Calculated properties

* cation-deficient wurtzite AlN with 2.08% of cation sites vacant to compensate Zr on 6.25% of cation sites, (0001) film at -3% biaxial strain, one quasi-random Al44Zr3N48 cell: r²SCAN (remark: not checked against measurements) a-axis lattice parameter 3.058 Å, c-axis lattice constant 5.067 Å
* cation-codoped polar orthorhombic ZrO₂ containing Y (6.25% of cation sites) and Ta (6.25% of cation sites), (001) film at 0% biaxial strain, one quasi-random Zr28Y2Ta2O64 cell: r²SCAN (remark: not checked against measurements) a-axis lattice parameter 5.290 Å, cell length b 5.080 Å, c-axis lattice constant 5.106 Å
* magnesium-doped wurtzite ZnO (16.7% of cation sites), (0001) film at -2% biaxial strain, one quasi-random Zn40Mg8O48 cell: LDA (remark: not checked against measurements) a-axis lattice parameter 3.131 Å, c-axis lattice constant 5.243 Å
* wurtzite Al0.67Sc0.33N with compensating vacancies on 2.08% of the cation sites and compensating vacancies on 2.08% of the N sites, stress-free, one quasi-random Al31Sc16N47 cell: GGA-PBEsol a-axis lattice parameter 3.287 Å, c-axis lattice constant 4.933 Å